Relaxed structures from a DFT study of Cd on Si's site at the perfect screw dislocation in Si (Fd-3m)

They can include metastable forms and reference structures, such as a clean host or a free molecule. Learned potentials proposed many of the starting structures, and made any amorphous part.

The defect in the dipole's cell (CdSi575), relaxed in r2SCAN:
576
Lattice="20.3435 -18.8596 1.9249 19.8426 18.8596 -1.9245 0 0 15.3992" pbc="T T T"
Si 28.895 9.815 -0.965
Si 13.283 8.969 -0.684
Si 26.66 9.075 -0.748
Si 24.433 5.958 -0.582
Si 13.278 6.614 -0.623
Si 15.504 9.773 -0.551
Si 24.412 13.005 -0.581
Si 17.761 5.875 -0.464
Si 19.98 6.679 -0.46
Si 19.973 9.035 -0.499
Si 22.197 9.835 -0.546
Si 15.504 12.131 -0.516
Si 22.191 12.196 -0.489
Si 17.724 12.932 -0.445
Si 17.787 3.521 -0.323
Si 17.704 15.287 -0.313
Si 19.916 16.102 -0.293
Si 15.725 0.365 -0.026
Si 39.071 0.386 0.007
Si 19.857 18.454 -0.046
Si 13.562 -0.451 0.052
Si 5.597 0.442 0.081
Si 28.873 0.574 0.3
Si 24.629 -3.454 0.428
Si 13.499 -2.81 0.363
Si 5.487 2.788 0.36
Si 34.536 3.471 0.384
Si 32.319 2.651 0.5
Si 11.315 -3.701 0.643
Si 26.813 -2.548 0.634
Si 7.717 3.515 0.61
Si 11.306 -6.02 0.716
Si 7.71 5.89 0.709
Si 30.041 6.686 0.83
Si 29.141 -9.018 0.929
Si 29.139 -6.649 0.858
Si 30.032 9.04 0.912
Si 9.055 -6.686 1.038
Si 9.924 9.026 0.98
Si 27.794 6.03 1.144
Si 9.924 6.661 1.055
Si 31.359 -5.89 1.196
Si 27.818 3.714 1.197
Si 12.161 9.766 1.197
Si 25.547 9.841 1.227
Si 31.355 -3.516 1.298
Si 25.646 2.863 1.323
Si 14.407 5.847 1.348
Si 25.544 12.208 1.294
Si 6.762 -2.665 1.377
Si 12.199 2.681 1.353
Si 16.63 6.645 1.437
Si 23.327 6.684 1.38
Si 16.625 9.001 1.39
Si 23.323 9.049 1.361
Si 18.847 9.803 1.427
Si 14.381 12.915 1.398
Si 4.545 -3.49 1.497
Si 33.59 -2.8 1.537
Si 14.421 3.488 1.493
Si 21.102 5.895 1.471
Si 18.839 12.158 1.473
Si 21.058 12.962 1.459
Si 10.279 -0.549 1.604
Si 18.908 2.73 1.635
Si 21.122 3.539 1.604
Si 21.031 15.317 1.603
Si 33.492 -0.455 1.807
Si 23.129 -0.459 1.93
Si 2.201 0.417 1.906
Si 12.396 0.356 1.886
Si 18.977 0.38 1.91
Si 35.714 0.361 1.907
Si 16.771 -0.43 1.958
Si 6.675 -0.339 2.028
Cd 25.415 0.379 2.047
Si 19.165 -16.121 2.178
Si 21.374 -15.303 2.202
Si 21.247 -3.578 2.232
Si 16.826 -2.783 2.192
Si 21.352 -12.947 2.335
Si 19.068 -6.719 2.346
Si 14.615 -3.586 2.294
Si 23.434 -2.752 2.293
Si 35.665 2.704 2.261
Si 4.363 3.578 2.286
Si 16.884 -12.225 2.371
Si 23.569 -12.141 2.413
Si 16.87 -9.869 2.424
Si 23.568 -9.781 2.449
Si 19.088 -9.069 2.386
Si 14.631 -5.941 2.422
Si 21.28 -5.921 2.367
Si 14.662 -13.028 2.458
Si 25.791 -6.61 2.531
Si 10.15 -2.774 2.512
Si 31.152 3.467 2.544
Si 12.422 -9.084 2.618
Si 25.786 -8.969 2.589
Si 12.418 -6.737 2.629
Si 28.047 -3.461 2.624
Si 28.027 -5.84 2.722
Si 8.812 2.872 2.657
Si 31.155 5.837 2.684
Si 28.811 0.53 2.857
Si 8.707 0.565 2.932
Si 28.892 9.82 2.892
Si 7.933 -5.871 3.03
Si 11.056 5.856 3.049
Si 32.507 -6.742 3.118
Si 28.899 2.845 3.069
Si 26.671 6.694 3.132
Si 26.661 9.057 3.128
Si 7.944 -3.501 3.153
Si 11.058 3.488 3.186
Si 13.282 6.638 3.233
Si 13.276 9.001 3.172
Si 30.264 -2.764 3.25
Si 24.466 5.852 3.268
Si 19.97 9.026 3.348
Si 15.503 9.782 3.299
Si 22.194 9.825 3.298
Si 15.498 12.138 3.334
Si 24.409 12.993 3.257
Si 24.491 3.446 3.364
Si 17.754 5.866 3.384
Si 19.976 6.67 3.386
Si 22.189 12.186 3.356
Si 17.718 12.939 3.406
Si 34.717 -3.589 3.454
Si 3.396 -2.721 3.48
Si 15.557 2.698 3.475
Si 22.246 2.725 3.531
Si 17.775 3.509 3.522
Si 17.697 15.295 3.542
Si 36.93 -2.786 3.553
Si 19.908 16.105 3.562
Si 3.243 -0.38 3.82
Si 36.883 -0.433 3.783
Si 15.593 0.356 3.833
Si 39.089 0.383 3.833
Si 19.838 18.456 3.829
Si 13.369 -0.458 3.934
Si 26.9 -0.479 3.881
Si 20.042 -0.411 3.896
Si 5.406 0.438 3.899
Si 22.219 0.381 3.859
Si 32.536 0.356 3.86
Si 22.498 -16.092 4.101
Si 18.038 -15.345 4.137
Si 17.936 -3.576 4.137
Si 20.143 -2.763 4.121
Si 30.426 -0.545 4.149
Si 13.484 -2.803 4.212
Si 5.474 2.797 4.212
Si 34.526 3.488 4.246
Si 18.011 -12.989 4.276
Si 24.689 -12.927 4.34
Si 20.23 -12.18 4.27
Si 20.22 -9.823 4.313
Si 15.747 -6.731 4.337
Si 22.433 -6.662 4.313
Si 17.963 -5.931 4.265
Si 24.646 -3.484 4.269
Si 13.541 -12.249 4.429
Si 15.755 -9.088 4.366
Si 22.443 -9.019 4.361
Si 24.656 -5.847 4.415
Si 32.306 2.678 4.38
Si 26.911 -12.142 4.512
Si 13.537 -9.894 4.498
Si 26.911 -9.786 4.529
Si 11.253 -3.529 4.459
Si 26.899 -2.738 4.472
Si 7.657 3.69 4.497
Si 11.262 -5.904 4.553
Si 7.669 6.01 4.575
Si 29.146 -6.674 4.714
Si 30.021 6.643 4.675
Si 29.14 -9.034 4.776
Si 9.928 9.033 4.835
Si 30.019 9.007 4.756
Si 9.047 -6.674 4.897
Si 9.921 6.674 4.902
Si 31.402 -6.019 5.033
Si 27.807 5.871 5.017
Si 31.424 -3.701 5.111
Si 27.812 3.496 5.111
Si 12.159 9.779 5.076
Si 25.533 9.859 5.071
Si 25.53 12.215 5.144
Si 6.771 -2.698 5.197
Si 12.208 2.654 5.232
Si 14.405 5.835 5.196
Si 23.33 6.656 5.209
Si 16.625 8.999 5.237
Si 23.323 9.029 5.192
Si 4.551 -3.508 5.335
Si 25.594 2.733 5.338
Si 14.429 3.472 5.347
Si 21.1 5.887 5.313
Si 16.629 6.64 5.286
Si 18.849 9.801 5.274
Si 18.843 12.159 5.319
Si 14.384 12.914 5.258
Si 21.064 12.965 5.304
Si 33.608 -2.811 5.388
Si 21.125 3.532 5.438
Si 21.041 15.323 5.447
Si 8.687 0.535 5.453
Si 18.904 2.728 5.477
Si 33.684 -0.454 5.698
Si 6.57 -0.373 5.732
Si 25.705 0.396 5.686
Si 16.742 -0.438 5.774
Si 23.461 -0.386 5.76
Si 2.2 0.414 5.805
Si 18.921 0.379 5.756
Si 35.846 0.361 5.772
Si 12.292 0.326 5.881
Si 19.171 -16.126 6.024
Si 21.381 -15.315 6.048
Si 16.811 -2.789 6.036
Si 14.603 -3.598 6.141
Si 21.281 -3.534 6.075
Si 23.5 -2.724 6.134
Si 35.682 2.701 6.102
Si 4.36 3.575 6.143
Si 21.356 -12.959 6.183
Si 16.887 -12.212 6.224
Si 19.099 -9.051 6.238
Si 19.088 -6.696 6.199
Si 21.308 -5.889 6.213
Si 14.667 -13.016 6.32
Si 23.574 -12.155 6.264
Si 16.878 -9.856 6.277
Si 23.565 -9.801 6.299
Si 14.624 -5.952 6.264
Si 12.405 -9.095 6.44
Si 25.79 -9.017 6.434
Si 12.402 -6.737 6.431
Si 25.784 -6.658 6.377
Si 8.819 2.759 6.364
Si 31.128 3.474 6.423
Si 28.037 -3.558 6.474
Si 10.159 -2.884 6.504
Si 31.139 5.844 6.542
Si 28.018 -5.905 6.593
Si 30.37 -0.587 6.662
Si 28.89 9.809 6.734
Si 10.258 -0.578 6.781
Si 7.915 -5.868 6.888
Si 11.037 5.856 6.895
Si 26.654 6.716 6.938
Si 32.505 -6.727 7.018
Si 7.913 -3.501 7.031
Si 30.273 -2.894 6.958
Si 11.025 3.486 7.01
Si 13.282 8.969 7.018
Si 26.657 9.065 6.952
Si 28.918 2.747 7.059
Si 24.443 5.904 7.137
Si 13.277 6.614 7.078
Si 15.503 9.773 7.149
Si 22.201 9.823 7.138
Si 24.412 13.002 7.116
Si 24.452 3.547 7.247
Si 17.763 5.874 7.233
Si 19.986 6.673 7.234
Si 19.976 9.03 7.196
Si 15.503 12.13 7.185
Si 22.193 12.187 7.2
Si 34.717 -3.592 7.312
Si 3.415 -2.723 7.322
Si 15.577 2.707 7.333
Si 17.723 12.931 7.255
Si 36.926 -2.784 7.415
Si 22.236 2.753 7.386
Si 17.791 3.521 7.373
Si 17.704 15.286 7.389
Si 19.915 16.103 7.407
Si 32.402 0.317 7.563
Si 22.281 0.402 7.632
Si 3.375 -0.378 7.678
Si 20.069 -0.406 7.69
Si 26.658 -0.381 7.741
Si 36.888 -0.434 7.684
Si 15.711 0.365 7.685
Si 39.073 0.386 7.709
Si 19.86 18.455 7.654
Si 13.552 -0.451 7.758
Si 5.597 0.442 7.781
Si 22.493 -16.092 7.962
Si 18.047 -15.338 7.981
Si 17.935 -3.566 7.98
Si 20.147 -2.756 7.961
Si 28.783 0.525 7.98
Si 18.018 -12.985 8.123
Si 20.235 -12.178 8.115
Si 17.961 -5.922 8.113
Si 24.644 -3.507 8.115
Si 13.495 -2.812 8.065
Si 5.487 2.787 8.061
Si 34.532 3.47 8.082
Si 24.691 -12.929 8.201
Si 20.224 -9.823 8.161
Si 15.751 -9.083 8.216
Si 22.444 -9.018 8.207
Si 15.742 -6.726 8.186
Si 22.435 -6.662 8.161
Si 32.314 2.645 8.2
Si 13.528 -12.233 8.282
Si 13.524 -9.868 8.345
Si 24.658 -5.863 8.259
Si 11.312 -3.704 8.344
Si 26.869 -2.703 8.271
Si 7.717 3.514 8.312
Si 26.905 -12.126 8.413
Si 26.908 -9.776 8.41
Si 11.303 -6.023 8.416
Si 7.71 5.89 8.412
Si 30.018 6.667 8.532
Si 29.146 -9.043 8.642
Si 29.15 -6.686 8.577
Si 30.023 9.026 8.611
Si 9.052 -6.691 8.738
Si 9.922 9.027 8.697
Si 9.923 6.661 8.765
Si 31.364 -5.904 8.9
Si 27.754 3.68 8.922
Si 27.767 6 8.85
Si 12.161 9.765 8.903
Si 25.547 9.844 8.925
Si 31.364 -3.53 8.998
Si 14.407 5.848 9.047
Si 25.545 12.208 8.992
Si 6.761 -2.666 9.076
Si 12.198 2.683 9.052
Si 16.631 6.646 9.134
Si 23.323 6.702 9.069
Si 16.626 9.002 9.088
Si 23.319 9.058 9.051
Si 18.849 9.801 9.123
Si 14.38 12.913 9.101
Si 4.545 -3.493 9.195
Si 33.593 -2.804 9.24
Si 25.567 2.789 9.186
Si 14.421 3.49 9.191
Si 21.104 5.897 9.168
Si 18.841 12.157 9.171
Si 21.06 12.96 9.151
Si 10.272 -0.55 9.302
Si 18.911 2.734 9.332
Si 21.125 3.541 9.299
Si 21.032 15.316 9.299
Si 33.488 -0.458 9.507
Si 23.326 -0.382 9.624
Si 2.204 0.417 9.606
Si 12.385 0.357 9.587
Si 18.981 0.384 9.609
Si 25.491 0.438 9.557
Si 35.711 0.36 9.607
Si 16.772 -0.431 9.659
Si 6.673 -0.34 9.728
Si 19.165 -16.121 9.877
Si 21.374 -15.304 9.901
Si 21.274 -3.537 9.921
Si 16.826 -2.784 9.892
Si 21.352 -12.948 10.035
Si 19.086 -6.699 10.045
Si 14.614 -3.588 9.994
Si 23.486 -2.722 9.97
Si 35.668 2.704 9.956
Si 4.364 3.58 9.987
Si 16.885 -12.22 10.071
Si 23.569 -12.143 10.113
Si 16.876 -9.861 10.124
Si 23.566 -9.785 10.149
Si 19.097 -9.055 10.085
Si 14.629 -5.944 10.122
Si 21.304 -5.891 10.06
Si 14.663 -13.026 10.157
Si 25.789 -6.621 10.232
Si 10.148 -2.774 10.21
Si 31.164 3.482 10.239
Si 12.414 -9.091 10.317
Si 25.785 -8.977 10.29
Si 12.414 -6.743 10.328
Si 28.038 -3.485 10.316
Si 28.025 -5.853 10.428
Si 8.812 2.871 10.358
Si 31.159 5.847 10.381
Si 28.811 0.564 10.5
Si 8.704 0.564 10.633
Si 28.894 9.828 10.59
Si 7.933 -5.87 10.729
Si 32.506 -6.744 10.825
Si 28.916 2.871 10.761
Si 11.058 5.854 10.752
Si 26.666 6.715 10.835
Si 26.665 9.071 10.829
Si 7.943 -3.501 10.852
Si 30.252 -2.769 10.937
Si 11.059 3.487 10.888
Si 13.283 6.638 10.934
Si 13.278 9 10.874
Si 24.438 5.942 10.992
Si 19.97 9.029 11.046
Si 15.506 9.781 11
Si 22.19 9.838 10.99
Si 15.5 12.137 11.035
Si 24.409 12.996 10.956
Si 24.447 3.591 11.094
Si 17.753 5.869 11.081
Si 19.974 6.673 11.083
Si 22.187 12.194 11.051
Si 17.72 12.938 11.105
Si 34.714 -3.592 11.159
Si 3.397 -2.721 11.178
Si 15.557 2.699 11.172
Si 22.242 2.768 11.248
Si 17.774 3.513 11.218
Si 17.698 15.294 11.241
Si 36.928 -2.786 11.255
Si 19.91 16.103 11.26
Si 26.773 -0.327 11.413
Si 3.244 -0.38 11.52
Si 36.886 -0.432 11.48
Si 15.585 0.356 11.526
Si 22.285 0.419 11.538
Si 32.514 0.359 11.55
Si 39.091 0.384 11.532
Si 19.839 18.455 11.527
Si 13.363 -0.458 11.629
Si 20.092 -0.398 11.566
Si 5.406 0.438 11.6
Si 22.499 -16.092 11.801
Si 18.04 -15.343 11.835
Si 17.948 -3.566 11.833
Si 20.159 -2.749 11.815
Si 30.394 -0.541 11.826
Si 13.483 -2.802 11.91
Si 5.474 2.798 11.912
Si 34.536 3.492 11.94
Si 18.013 -12.986 11.974
Si 24.69 -12.925 12.041
Si 20.232 -12.176 11.969
Si 20.223 -9.818 12.012
Si 15.754 -6.724 12.034
Si 22.437 -6.651 12.011
Si 17.972 -5.921 11.963
Si 24.632 -3.475 11.962
Si 13.545 -12.24 12.127
Si 15.759 -9.081 12.064
Si 22.445 -9.01 12.059
Si 24.658 -5.838 12.11
Si 26.849 -2.642 12.088
Si 32.318 2.686 12.069
Si 26.911 -12.14 12.215
Si 13.541 -9.887 12.196
Si 26.909 -9.782 12.234
Si 11.253 -3.526 12.157
Si 7.658 3.69 12.197
Si 11.263 -5.901 12.252
Si 7.67 6.011 12.276
Si 29.132 -6.643 12.432
Si 30.029 6.656 12.371
Si 29.131 -9.014 12.491
Si 9.927 9.038 12.535
Si 30.023 9.018 12.453
Si 9.049 -6.669 12.595
Si 9.921 6.677 12.602
Si 31.396 -6.01 12.736
Si 27.815 5.889 12.711
Si 31.4 -3.692 12.814
Si 27.829 3.515 12.805
Si 12.159 9.784 12.776
Si 25.533 9.871 12.773
Si 25.532 12.224 12.846
Si 6.772 -2.697 12.896
Si 12.211 2.651 12.931
Si 14.408 5.834 12.896
Si 23.305 6.725 12.914
Si 16.627 8.999 12.938
Si 23.31 9.076 12.901
Si 4.552 -3.506 13.034
Si 25.582 2.825 13.008
Si 14.43 3.471 13.047
Si 21.093 5.904 13.018
Si 16.631 6.64 12.986
Si 18.85 9.802 12.974
Si 18.844 12.159 13.019
Si 14.384 12.916 12.957
Si 21.066 12.965 13.006
Si 33.594 -2.809 13.088
Si 21.111 3.548 13.15
Si 21.043 15.323 13.147
Si 8.687 0.535 13.154
Si 18.897 2.736 13.176
Si 25.671 0.494 13.333
Si 33.68 -0.45 13.384
Si 6.571 -0.372 13.432
Si 18.931 0.384 13.422
Si 16.75 -0.436 13.451
Si 23.454 -0.36 13.476
Si 2.2 0.415 13.504
Si 35.844 0.363 13.463
Si 12.294 0.325 13.58
Si 19.172 -16.124 13.722
Si 21.383 -15.311 13.748
Si 16.817 -2.785 13.731
Si 14.608 -3.594 13.837
Si 21.285 -3.52 13.777
Si 23.501 -2.698 13.831
Si 35.684 2.703 13.8
Si 4.36 3.578 13.843
Si 21.358 -12.954 13.882
Si 16.891 -12.208 13.923
Si 19.103 -9.045 13.937
Si 19.094 -6.688 13.899
Si 21.313 -5.877 13.913
Si 14.671 -13.011 14.016
Si 23.576 -12.146 13.963
Si 16.882 -9.851 13.975
Si 23.567 -9.788 13.999
Si 14.628 -5.948 13.961
Si 12.41 -9.087 14.139
Si 25.792 -8.998 14.136
Si 12.406 -6.731 14.129
Si 25.779 -6.631 14.079
Si 8.82 2.758 14.063
Si 31.166 3.498 14.107
Si 27.971 -3.404 14.172
Si 10.161 -2.882 14.203
Si 31.154 5.864 14.236
Si 27.987 -5.806 14.291
Si 30.396 -0.566 14.34
Si 10.261 -0.576 14.482
Si 7.917 -5.863 14.588
Si 11.04 5.852 14.591
Si 26.662 6.725 14.634
Si 32.502 -6.721 14.718
Si 7.915 -3.498 14.731
Si 30.249 -2.861 14.659
Si 28.974 2.78 14.741
Si 11.027 3.483 14.707
Si 24.425 3.611 14.907
Si 34.712 -3.59 15.009
Si 3.416 -2.722 15.021
Si 15.576 2.706 15.033
Si 36.923 -2.784 15.112
Si 22.228 2.757 15.09
Si 26.763 -0.211 15.316
Si 32.422 0.329 15.256
Si 22.235 0.401 15.334
Si 3.374 -0.378 15.378
Si 20.04 -0.403 15.368
Si 36.883 -0.434 15.379
Si 22.493 -16.09 15.662
Si 18.05 -15.336 15.68
Si 17.938 -3.563 15.679
Si 20.148 -2.753 15.666
Si 18.02 -12.982 15.822
Si 20.238 -12.173 15.814
Si 17.961 -5.92 15.811
Si 24.692 -12.924 15.9
Si 20.227 -9.817 15.861
Si 15.755 -9.078 15.915
Si 22.449 -9.005 15.907
Si 15.743 -6.722 15.885
Si 22.439 -6.644 15.866
Si 13.54 -12.222 15.979
Si 13.529 -9.859 16.043
Si 24.663 -5.826 15.965
Si 26.905 -12.12 16.111
Si 26.908 -9.767 16.107
